Calculations on the vapor-phase ligand metathesis of AlF3 with BBr3 giving AlBrF2 and BBr2F with transition-state theory with Eckart tunneling on ωB97M-V//ωB97X-D3(BJ) (remark: not checked against measurements; in ωB97M-V at 300 °C it's limited by collisions, so only an upper bound; overstated, as the saddle lies below the reactants) yield a log10 of the reaction probability per collision (100 °C, high-pressure limit) of 0.0, a log10 of the reaction probability per collision (200 °C, high-pressure limit) of 0.0, a log10 of the reaction probability per collision (300 °C, high-pressure limit) of 0.0 and a log10 of the reaction probability per collision (400 °C, high-pressure limit) of -0.1.

With r2SCAN+rVV10 on rescaled rev-vdW-DF2 geometries, we obtain for Co/Si-terminated CoSi(100) with one Si atom 0.6 Å below the surface replaced by Sc (remark: the same calculation in rev-vdW-DF2 missed its lab check on pure metals; the slab may have a lower magnetic state) a segregation energy (from the like site 4.4 Å deep, negative if this site is favored) of -1.04 eV.

With r2SCAN + T-matrix and Boltzmann transport, we obtain for a Ta atom occupying an Al lattice site in α-Al2O3 (charge state 0, 2 unpaired spins, defect concentration 1e20 cm⁻³) (remark: this method missed its lab check; leaves out scattering by the defect's spin or reorientation) a mean phonon-defect scattering rate from the mass change alone (2 THz) of 4.0 ns⁻¹, a mean phonon-defect scattering rate from the mass change alone (3 THz) of 61 ns⁻¹, a mean phonon-defect scattering rate from the mass change alone (4 THz) of 560 ns⁻¹, a mean phonon-defect scattering rate from the mass change alone (6 THz) of 88 ns⁻¹, a mean phonon-defect scattering rate from the mass change alone (8 THz) of 70 ns⁻¹ and a mean phonon-defect scattering rate from the mass change alone (12 THz) of 43 ns⁻¹.

With B3LYP-D4/C-PCM, we obtain for the third intermediate in the aqueous cleavage of the Si-N bond of SiF3-NHSiF3 (a cluster model of silicon nitride) by HF (3 further explicit waters, etchant at 1 mol/L, associative path; at this point: adduct) a Si-N distance (bond to the leaving group) of 2.033 Å, a Si-O distance (new bond) of 1.842 Å and an angle between the new bond and the bond to the leaving group of 87 degrees.

Calculations on an O atom (bonded to 2 In and 1 Ga; 2.94 Å from the defect) at an O vacancy with one H 3.5 Å away (charge -1; as H on metal; the missing O was bonded to 1 Ga and 3 Zn; the metals nearest to the vacant site are Zn at 1.5 Å, Ga at 1.7 Å, Zn at 2.0 Å, In at 3.3 Å and Ga at 3.5 Å) in amorphous mixed oxide of indium, gallium and zinc in the atomic proportions 3:2:1 with LAK on r2SCAN geometries (remark: such values missed their lab check; a learned potential made the glass; metals trap two of the electrons, and in HSE06 such forms are almost never as stable as charge +1) yield a quadrupole coupling C_Q of ¹⁷O of 5.24 MHz.

Calculations on the aqueous cleavage of the Si-C bond of SiF3-CH2OH (a cluster model of a low-k film, as made or after a plasma) by HF (3 further explicit waters, etchant at 1 mol/L, associative path) with ωB97M-V/SMD//B3LYP-D4 (remark: this method missed its lab check) yield a Gibbs energy of the reactant complex relative to the separated reactants (25 °C) of 25.1 kJ/mol, a Gibbs energy of the first transition state relative to the separated reactants (Si-F forms and 2 H transfers, 25 °C) of 31.7 kJ/mol, a Gibbs energy of the intermediate relative to the separated reactants (adduct, 25 °C) of -5.7 kJ/mol, a Gibbs energy of the second transition state relative to the separated reactants (Si-O forms, Si-C breaks and 3 H transfers, 25 °C) of 121.5 kJ/mol and a Gibbs energy of the product complex relative to the separated reactants (25 °C) of -111.3 kJ/mol.

With DFT-PBEsol, we obtain for wurtzite-type AlN with calcium substituted on 8.33% and zirconium on 8.33% of the cation sites ((0001) film, equibiaxial strain -2%, one SQS realization (Al40Ca4Zr4N48), lowest unconstrained path found for polarization switching in 48 f.u.) (remark: not checked against measurements) a switching barrier of 76.3 meV per formula unit.

With rev-vdW-DF2, we obtain for the band of the antisymmetric C-H stretch of CH3 bonded to N (2 modes per cell) at the reacting site after the step SiMe3(NMe2) → SiMe3* + NMe2* on pristine Cu(111) slab (A_cell = 0.9 nm²) (remark: not checked against measurements; the product may have lower forms) an infrared intensity (per cell, field normal to the surface) of 5.0 km/mol.

With DFT-HSE06, we obtain for a complex of a F atom occupying an O lattice site and a La monovacancy in hexagonal La2O3 (charge -3, spin 1/2, on the O site with 4 La at a mean 2.39 Å, about Cs symmetry, nucleus: F with 3 La at 2.48 to 2.49 Å, part of the defect, 2.48 Å from the atom with the most spin) a net spin on the atom (in its Voronoi cell) of 0.065 electrons and a net p spin on the atom (in its PAW sphere) of 0.010 electrons.

With DFT-r2SCAN, we obtain for Cd diffusion via vacancies in TaSi2 (tantalum silicide) [P6222] (Si-site substitutional–vacancy pair, vacancy also on the Si site) (remark: not checked against measurements) a solute-vacancy binding energy (positive if they attract) of 0.17 eV.

Calculations on an O atom (neighbours Ga at 1.85 Å (which has 4 O), In at 2.02 Å (5 O), Zn at 2.07 Å (4 O)) in amorphous InGaZnO4 of low density (4.75 g/cm³) (defect-free, quenched sample 7, 1 eV broadening, energy scale calibrated to ZnO's measured peak) with LAK with a full core hole on r2SCAN geometries (remark: not checked against measurements; a learned potential made the glass) yield a peak cross-section of the O K-edge absorption (1st of 2 peaks) of 1.03 Mb and a peak cross-section of the O K-edge absorption (2nd of 2 peaks) of 0.67 Mb.

Calculations on Cd-substituted perovskite CaTiO3 (1 Cd on Ca sites per 8 formula units) (stress-free cell, Pm, pseudocubic setting a ≤ b ≤ c, monodomain state at 0 K, mechanically clamped) with DFT (LDA) (remark: the same calculation in r2SCAN+rVV10 missed its lab check; the perovskite cell's tilts and polarity may come from its cation order; the cell is polar, so this may be a frozen ferroelectric's response; r2SCAN+rVV10 overestimates undoped CaTiO3's permittivity) yield a permittivity between fields of ±1 MV/cm (along a) of 122, a polarization induced by 1 MV/cm (along a) of 10.75 μC/cm² and an energy density stored at 1 MV/cm (along a) of 5.01 J/cm³.